Calculated properties

At the HSEsol level, ordered Mg0.5Zn0.5In2SiN4 [Amm2] (remark: doubtful: it includes the strain energy of another functional's geometry) shows an energy of mixing from MgIn2SiN4 and ZnIn2SiN4 in the I-42m structure of 0.669 meV/atom.
According to r2SCAN+rVV10, beryllium incorporated on the silicon sublattice in Co3Si [P63/mmc] (1 of 6 replaced) has a spin polarisation near the Fermi level of -62.32 % and a largest spin moment on one atom of 1.668 μB.
According to MS-B86bl, Au3In3Sb [R-3] has a density of states within about 0.4 eV of the Fermi level of 0.364 states/eV per atom.
According to r2SCAN, CaPtZnAl2 [I4mm] has a density of states within about 0.2 eV of the Fermi level of 0.459 states/eV per atom.
At the r2SCAN+rVV10 level, the Al2Cu4Zn3(10-10) surface [P-3m1] (7.2-Å-thick slab) (remark: doubtful: the cells may differ in a second way, such as a distortion that only some of them made, so their differences needn't come from the stated change) shows a density of states within about 0.2 eV of the Fermi level of 0.270 states/eV per atom.
According to LDA, chlorine incorporated on the oxygen sublattice (site 1 of 3) in monoclinic rubidium molybdate (1 of 16 replaced) has a theoretical widest gap near the Fermi level of 3.294 eV and a theoretical gap between filled and empty levels of 0.521 eV.
At the MS-PBEl level, gold incorporated on the lithium sublattice in LiPd2 [Fd-3m] (1 of 8 replaced) shows a density of states within about 0.4 eV of the Fermi level of 0.454 states/eV per atom.
At the PBEsol level, the (110) surface of MgNbPt2 [P4/mmm] (8.1 Å film) shows a surface energy of 2.20 J/m².
According to PBEsol, Na3PoF [Pm-3m] has a theoretical widest gap near the Fermi level of 1.317 eV and a theoretical gap between filled and empty levels of 1.317 eV.
At the HSE06 level, a neutral hydrogen interstitial in B2Co3Lu [P6/mmm] (36 atoms per supercell) shows a density of states within about 0.4 eV of the Fermi level of 0.241 states/eV per atom.
At the vdW-DF-cx level, indium incorporated on the chromium sublattice in hexagonal dichromium nitride (1 of 18 replaced) (remark: doubtful: it includes the strain energy of another functional's geometry) shows a substitution energy of 3.30 eV.
At the LDA level, a neutral scandium monovacancy in NSc2Y [R-3m] (36 atoms per supercell) shows a density of states within about 0.4 eV of the Fermi level of 0.982 states/eV per atom.